Calculated properties

r2SCAN meta-GGA predicts that monoclinic La2Y2Mg (space group #12) has a total magnetic moment per atom of 0.00 Bohr magnetons per atom.

r2SCAN+rVV10 predicts that EuSn2Br6 (space group R-3m) has a total magnetic moment per atom of 0.78 Bohr magnetons per atom.

r2SCAN meta-GGA predicts that EuRh2Ge2 (space group I4/mmm) has a total magnetic moment per atom of 1.40 Bohr magnetons per atom.

r2SCAN meta-GGA gives hexagonal Co4Ni3 (space group #176) a total magnetic moment per atom of 1.35 Bohr magnetons per atom.

r2SCAN meta-GGA gives tetragonal RuPd4Pt5 (space group #123) a total magnetic moment per atom of 0.00 Bohr magnetons per atom.

r2SCAN meta-GGA gives orthorhombic Sc2Co3Ga5 (space group #72) a total magnetic moment per atom of 0.00 Bohr magnetons per atom.

r2SCAN+U predicts that monoclinic Sr3Fe2TcO9 (space group #12) has a total magnetic moment per atom of 0.27 Bohr magnetons per atom.

r2SCAN meta-GGA predicts that BaSr4 (space group R-3m) has a total magnetic moment per atom of 0.00 Bohr magnetons per atom.

r2SCAN meta-GGA predicts that orthorhombic Sc6Mg5Sb (space group #65) has a total magnetic moment per atom of 0.00 Bohr magnetons per atom.

r2SCAN meta-GGA gives tetragonal SrCa2AlO (space group #123) a total magnetic moment per atom of 0.00 Bohr magnetons per atom.

r2SCAN meta-GGA predicts that orthorhombic RbCuCdF6 (space group #74) has a total magnetic moment per atom of 0.00 Bohr magnetons per atom.

r2SCAN meta-GGA predicts that Zr3MnRu4 (space group P4/mmm) has a total magnetic moment per atom of 0.00 Bohr magnetons per atom.

r2SCAN+U gives monoclinic La3Ti3O8Se2 (space group #11) a total magnetic moment per atom of 0.00 Bohr magnetons per atom.

r2SCAN meta-GGA predicts that monoclinic CsHgF4 (space group #15) has a total magnetic moment per atom of 0.00 Bohr magnetons per atom.

r2SCAN+U predicts that monoclinic CaLaCrWO6 (space group #7) has a total magnetic moment per atom of 0.10 Bohr magnetons per atom.

r2SCAN+rVV10 gives K2CrHf2Se6 (space group C2/m) a total magnetic moment per atom of 0.00 Bohr magnetons per atom.